Simulation summary

reaction Al(CH3CH(CH2)CH3)(Me-amd)* → Al(Me-amd)* + CH3CH(CH2)CH3* on Al/Cu-terminated θ-CuAl2(101), Me-amd: N,N'-dimethylacetamidinate; harmonic transition-state theory on rev-vdW-DF2 (remark: this method missed its lab check on barriers); log10 of the rate constant of the forward reaction in s⁻¹ at 200 °C: 6.2; log10 of the rate constant of the forward reaction in s⁻¹ at 300 °C: 7.4; log10 of the rate constant of the forward reaction in s⁻¹ at 400 °C: 8.3; base-10 logarithm of the per-site reverse rate constant in s⁻¹ at 300 °C and unit coverages: 9.3
surface reaction CH3CH2OH_ads → CH3CH2O_ads + H_ads on Ru(0001) with 9.8 × 10¹⁴ cm⁻² of preadsorbed CO, in-plane cell area 1.02 nm²; harmonic transition-state theory on RPBE//rev-vdW-DF2 (remark: the barrier may be too high, as the path starts above the reactants' lowest state; the reactant is unbound in this method, so this means little); log10 of the rate constant of the forward reaction in s⁻¹ at 200 °C: 2.0; log10 of the rate constant of the forward reaction in s⁻¹ at 300 °C: 3.9; log10 of the rate constant of the forward reaction in s⁻¹ at 400 °C: 5.3
reaction Hf(N(CH3)2)3* → Hf(N(CH3)2)2* + N(CH3)2* on Si-terminated HfSi(210) (axes b < c < a); harmonic transition-state theory on RPBE//rev-vdW-DF2 (remark: the saddle has no imaginary mode on a rigid slab); log10 of the rate constant of the forward reaction in s⁻¹ at 200 °C: 2.3; log10 of the rate constant of the forward reaction in s⁻¹ at 300 °C: 4.4; log10 of the rate constant of the forward reaction in s⁻¹ at 400 °C: 5.8; base-10 logarithm of the per-site reverse rate constant in s⁻¹ at 300 °C and unit coverages: 9.7
the reaction SiBrCl2* → SiBrCl* + Cl* on Si-terminated ZrSi2(021) (axes c < a < b); harmonic transition-state theory on RPBE//rev-vdW-DF2 (remark: the barrier may be too low, as DFT didn't follow the whole path); log10 of the rate constant of the forward reaction in s⁻¹ at 200 °C: 8.1; log10 of the rate constant of the forward reaction in s⁻¹ at 300 °C: 8.9; log10 of the rate constant of the forward reaction in s⁻¹ at 400 °C: 9.4; base-10 logarithm of the per-site reverse rate constant in s⁻¹ at 300 °C and unit coverages: 3.2
elementary step C2H6* + * → C2H5* + H* on Ni2Al3(10-11) with Al termination; harmonic transition-state theory on rev-vdW-DF2 (remark: this method missed its lab check on barriers); log10 of the rate constant of the forward reaction in s⁻¹ at 200 °C: 1.4; log10 of the rate constant of the forward reaction in s⁻¹ at 300 °C: 3.1; log10 of the rate constant of the forward reaction in s⁻¹ at 400 °C: 4.2; base-10 logarithm of the per-site reverse rate constant in s⁻¹ at 300 °C and unit coverages: -0.2; log10 of the reaction probability per incident gas molecule at 300 °C: -8.8
the reaction CO* → C* + O* on Ni/Si-terminated NiSi(111) precovered with 8.6 CO per nm², 1.16 nm² cell; harmonic transition-state theory on rev-vdW-DF2 (remark: this method missed its lab check on clean surfaces' barriers; the layer rearranges into a higher form than its reference, and a lower one may exist; the barrier may be far too high, as the path may not begin at the reactant's lowest pose; the surface itself rearranges); log10 of the rate constant of the forward reaction in s⁻¹ at 200 °C: -2.2; log10 of the rate constant of the forward reaction in s⁻¹ at 300 °C: 0.4; log10 of the rate constant of the forward reaction in s⁻¹ at 400 °C: 2.2
reaction Rh(acac)(cod)* + O* → Rh(acac)* + cyclo[CH(O)CH2CH2CHCHCH2CH2CH]* on Rh(111) precovered with 7.6 O per nm², 1.57 nm² cell, acac: acetylacetonate, cod: 1,5-cyclooctadiene; harmonic transition-state theory on optB88-vdW//rev-vdW-DF2 (remark: the same calculation in rev-vdW-DF2 missed its lab check on clean surfaces' barriers; the layer rearranges into a higher form than its reference, and a lower one may exist; the layer has a lower arrangement that the search missed; the barrier may be too high, as the path starts above the reactants' lowest state; the search may have missed a lower arrangement of the layer; the barrier may be too low, as DFT didn't follow the whole path; DFT didn't follow the whole path; may be too fast, as any rise to the separated fragments isn't counted); common logarithm of the rate constant of the forward reaction in s⁻¹ per site, at 200 °C and unit coverages: -30.2; common logarithm of the rate constant of the forward reaction in s⁻¹ per site, at 300 °C and unit coverages: -22.9; common logarithm of the rate constant of the forward reaction in s⁻¹ per site, at 400 °C and unit coverages: -17.8
the reaction NH2N* → NH2* + N* on Ir(100); harmonic transition-state theory on r²SCAN+rVV10//rev-vdW-DF2 (remark: the same calculation in rev-vdW-DF2 missed its lab check on barriers); log10 of the rate constant of the forward reaction in s⁻¹ at 200 °C: 6.2; log10 of the rate constant of the forward reaction in s⁻¹ at 300 °C: 7.3; log10 of the rate constant of the forward reaction in s⁻¹ at 400 °C: 8.0; base-10 logarithm of the per-site reverse rate constant in s⁻¹ at 300 °C and unit coverages: -4.0
MoF5* → MoF4* + F* on Si-terminated Mo3Si(110) with 8.9 Si/nm² preadsorbed, in-plane cell area 1.35 nm²; harmonic transition-state theory on optB88-vdW//rev-vdW-DF2 (remark: the same calculation in rev-vdW-DF2 missed its lab check on clean surfaces' barriers; may be too fast, as any rise to the separated fragments isn't counted); log10 of the rate constant of the forward reaction in s⁻¹ at 200 °C: 10.8; log10 of the rate constant of the forward reaction in s⁻¹ at 300 °C: 11.2; log10 of the rate constant of the forward reaction in s⁻¹ at 400 °C: 11.5; log10 of the reaction probability per incident gas molecule at 300 °C: 0.0
formation of N(CH3)2* and NH2* from (CH3)2NNH2* on molybdenum (110) precovered with PF3 at an areal density of 3.6 × 10¹⁴ cm⁻², in-plane cell area 1.12 nm²; harmonic transition-state theory on r²SCAN+rVV10//rev-vdW-DF2 (remark: the same calculation in rev-vdW-DF2 missed its lab check on clean surfaces' barriers; may be too fast, as any rise to the separated fragments isn't counted); log10 of the rate constant of the forward reaction in s⁻¹ at 200 °C: 8.1; log10 of the rate constant of the forward reaction in s⁻¹ at 300 °C: 9.1; log10 of the rate constant of the forward reaction in s⁻¹ at 400 °C: 9.7
transfer of one hydrogen atom from SiH3Cl* to the surface, leaving SiH2Cl*, on CoSi(100) (Co/Si-terminated, 4.3 preadsorbed PF3/nm²), in-plane cell area 1.17 nm²; harmonic transition-state theory on rev-vdW-DF2 (remark: this method missed its lab check on clean surfaces' barriers; it may split as it lands); log10 of the rate constant of the forward reaction in s⁻¹ at 200 °C: 11.9; log10 of the rate constant of the forward reaction in s⁻¹ at 300 °C: 12.0; log10 of the rate constant of the forward reaction in s⁻¹ at 400 °C: 12.2
the reaction CCHCHC* → CHCHC* + C* on Si-terminated hexagonal MoSi2(10-11); harmonic transition-state theory on optB88-vdW//rev-vdW-DF2 (remark: the same calculation in rev-vdW-DF2 missed its lab check on barriers); log10 of the rate constant of the forward reaction in s⁻¹ at 200 °C: -1.8; log10 of the rate constant of the forward reaction in s⁻¹ at 300 °C: 0.9; log10 of the rate constant of the forward reaction in s⁻¹ at 400 °C: 2.9; base-10 logarithm of the per-site reverse rate constant in s⁻¹ at 300 °C and unit coverages: -0.5
the reaction SiH3CH3* → SiH2CH3* + H* on Si-terminated C54-TiSi2(111) precovered with 17.6 Ti per nm², 1.36 nm² cell; harmonic transition-state theory on RPBE//rev-vdW-DF2 (remark: the program warned about an electronic state; an adsorbed state may be short-lived; it may split as it lands); log10 of the rate constant of the forward reaction in s⁻¹ at 200 °C: 13.0; log10 of the rate constant of the forward reaction in s⁻¹ at 300 °C: 13.0; log10 of the rate constant of the forward reaction in s⁻¹ at 400 °C: 13.0
Al(CH3)2Cl* dissociation to Al(CH3)2* + Cl* on the Al/Ir termination of IrAl(110), Cl-precovered at 7.8 nm⁻², in-plane cell area 1.02 nm²; harmonic transition-state theory on optB88-vdW//rev-vdW-DF2 (remark: the same calculation in rev-vdW-DF2 missed its lab check on clean surfaces' barriers; the surface itself rearranges; the layer rearranges into a higher form than its reference, and a lower one may exist; an adsorbed state may be short-lived; it may split as it lands; no saddle was found on the path; may be too fast, as any rise to the separated fragments isn't counted; the reactant is unbound in this method, so this means little); log10 of the rate constant of the forward reaction in s⁻¹ at 200 °C: 2.4; log10 of the rate constant of the forward reaction in s⁻¹ at 300 °C: 4.5; log10 of the rate constant of the forward reaction in s⁻¹ at 400 °C: 6.0
the reaction Si2H6* → SiH3SiH2* + H* on Si-terminated TaSi2(10-12) precovered with 7.9 Br per nm², 1.53 nm² cell; harmonic transition-state theory on r²SCAN+rVV10//rev-vdW-DF2 (remark: the same calculation in rev-vdW-DF2 missed its lab check on clean surfaces' barriers; the surface itself rearranges; it may split as it lands; the layer has a lower arrangement that the search missed; the saddle has no imaginary mode on a rigid slab; the layer rearranges into a higher form than its reference, and a lower one may exist; may include a further rebuilding of the surface; DFT didn't follow the whole path); log10 of the rate constant of the forward reaction in s⁻¹ at 200 °C: -0.2; log10 of the rate constant of the forward reaction in s⁻¹ at 300 °C: 1.6; log10 of the rate constant of the forward reaction in s⁻¹ at 400 °C: 2.9
the reaction Si(CH3)(N(C(CH3)(NCH(CH3)2))(CH(CH3)2))* → SiN(C(CH3)(NCH(CH3)2))(CH(CH3)2)* + CH3* on Co(0001); harmonic transition-state theory on optB88-vdW//rev-vdW-DF2 (remark: the same calculation in rev-vdW-DF2 missed its lab check on barriers); log10 of the rate constant of the forward reaction in s⁻¹ at 200 °C: -5.1; log10 of the rate constant of the forward reaction in s⁻¹ at 300 °C: -2.1; log10 of the rate constant of the forward reaction in s⁻¹ at 400 °C: 0.1; base-10 logarithm of the per-site reverse rate constant in s⁻¹ at 300 °C and unit coverages: 0.1
SiCl4* → SiCl3* + Cl* on Si-terminated NiSi2(111) with 15.6 Si/nm² preadsorbed, in-plane cell area 1.15 nm²; harmonic transition-state theory on optB88-vdW//rev-vdW-DF2 (remark: the same calculation in rev-vdW-DF2 missed its lab check on clean surfaces' barriers; may be too fast, as any rise to the separated fragments isn't counted); log10 of the rate constant of the forward reaction in s⁻¹ at 200 °C: 6.3; log10 of the rate constant of the forward reaction in s⁻¹ at 300 °C: 7.4; log10 of the rate constant of the forward reaction in s⁻¹ at 400 °C: 8.1; log10 of the reaction probability per incident gas molecule at 300 °C: -4.7
the reaction Ru(acac)2(CO)* → Ru(acac)(CO)* + acac* on Al/Ru-terminated RuAl(110), acac: acetylacetonate; harmonic transition-state theory on r²SCAN+rVV10//rev-vdW-DF2 (remark: the same calculation in rev-vdW-DF2 missed its lab check on barriers; the slab's lower magnetic state isn't used); log10 of the rate constant of the forward reaction in s⁻¹ at 200 °C: 9.2; log10 of the rate constant of the forward reaction in s⁻¹ at 300 °C: 9.9; log10 of the rate constant of the forward reaction in s⁻¹ at 400 °C: 10.3; base-10 logarithm of the per-site reverse rate constant in s⁻¹ at 300 °C and unit coverages: 6.1
the reaction SiHCH3* → SiCH3* + H* on Si/Ti-terminated Ti5Si3(0001); harmonic transition-state theory on RPBE//rev-vdW-DF2 (remark: the program warned about an electronic state; the barrier may be too low, as DFT didn't follow the whole path); log10 of the rate constant of the forward reaction in s⁻¹ at 200 °C: 12.4; log10 of the rate constant of the forward reaction in s⁻¹ at 300 °C: 12.7; log10 of the rate constant of the forward reaction in s⁻¹ at 400 °C: 13.0; base-10 logarithm of the per-site reverse rate constant in s⁻¹ at 300 °C and unit coverages: 5.9
Al–Br bond cleavage in surface-bound Al(N(CH3)2)3Br, giving adsorbed Al(N(CH3)2)3 and adsorbed Br, on Al-terminated D023 ZrAl3(110); harmonic transition-state theory on rev-vdW-DF2 (remark: this method missed its lab check on barriers); log10 of the rate constant of the forward reaction in s⁻¹ at 200 °C: 7.1; log10 of the rate constant of the forward reaction in s⁻¹ at 300 °C: 8.3; log10 of the rate constant of the forward reaction in s⁻¹ at 400 °C: 9.1; base-10 logarithm of the per-site reverse rate constant in s⁻¹ at 300 °C and unit coverages: 2.1
Si3H8(ads) → SiH3SiH2SiH2(ads) + H(ads) on NbSi2(10-12) (Si termination, Cl precoverage 9.1 nm⁻²), in-plane cell area 1.53 nm²; harmonic transition-state theory on optB88-vdW//rev-vdW-DF2 (remark: the same calculation in rev-vdW-DF2 missed its lab check on clean surfaces' barriers; the surface itself rearranges; an adsorbed state may be short-lived; it may split as it lands; the layer has a lower arrangement that the search missed; the layer rearranges into a higher form than its reference, and a lower one may exist; the search may have missed a lower arrangement of the layer; may include a further rebuilding of the surface; the barrier may be far too high, as the top wasn't joined to the reactant; getting through the layer probably has a higher barrier; no saddle, as the path falls straight to the products; further bonds break past the saddle); log10 of the rate constant of the forward reaction in s⁻¹ at 200 °C: -0.2; log10 of the rate constant of the forward reaction in s⁻¹ at 300 °C: 1.5; log10 of the rate constant of the forward reaction in s⁻¹ at 400 °C: 2.7
the reaction H2* → 2 H* on Si-terminated tetragonal WSi2(112) precovered with 7.2 F per nm², 1.24 nm² cell; harmonic transition-state theory on r²SCAN+rVV10//rev-vdW-DF2 (remark: the same calculation in rev-vdW-DF2 missed its lab check on clean surfaces' barriers; the surface itself rearranges; may include a further rebuilding of the surface); log10 of the rate constant of the forward reaction in s⁻¹ at 200 °C: 1.1; log10 of the rate constant of the forward reaction in s⁻¹ at 300 °C: 2.7; log10 of the rate constant of the forward reaction in s⁻¹ at 400 °C: 3.7; base-10 logarithm of the per-site reverse rate constant in s⁻¹ at 300 °C and unit coverages: -0.9; log10 of the reactive uptake coefficient at 300 °C, excluding site blocking by the layer: -9.3
the reaction Zn(C2H5)* + H* → Zn* + C2H6* on Pt(111); harmonic transition-state theory on r²SCAN+rVV10//rev-vdW-DF2 (remark: the same calculation in rev-vdW-DF2 missed its lab check on barriers); common logarithm of the rate constant of the forward reaction in s⁻¹ per site, at 200 °C and unit coverages: 2.7; common logarithm of the rate constant of the forward reaction in s⁻¹ per site, at 300 °C and unit coverages: 4.4; common logarithm of the rate constant of the forward reaction in s⁻¹ per site, at 400 °C and unit coverages: 5.6; base-10 logarithm of the per-site reverse rate constant in s⁻¹ at 300 °C and unit coverages: 4.6
reaction Hf(cyclo[CCHCHCHCH])CpCl* → HfCpCl* + cyclo[CCHCHCHCH]* on Hf/N-terminated HfN(100); harmonic transition-state theory on RPBE//rev-vdW-DF2; log10 of the rate constant of the forward reaction in s⁻¹ at 200 °C: -1.8; log10 of the rate constant of the forward reaction in s⁻¹ at 300 °C: 0.7; log10 of the rate constant of the forward reaction in s⁻¹ at 400 °C: 2.4; base-10 logarithm of the per-site reverse rate constant in s⁻¹ at 300 °C and unit coverages: 6.3